Calculated properties

When Co4V3HfSi4 (space group No. 6) is calculated with r²SCAN, the atomic volume is 12.4 A^3/atom.